First-principles data

formula & space group & case & functional & electrical resistivity at 600 K from dynamical mean-field theory [uOhm cm] & S (DMFT, 600 K) [μV/K] \\
\hline
Fe6Ga2B & Fm-3m & double counting: fixed, bands: r2scan, kelvin: 600 & r²SCAN+DMFT at 600 K with a fixed double counting, paramagnetic, with an assumed rate for phonons & 109 & -1.3 \\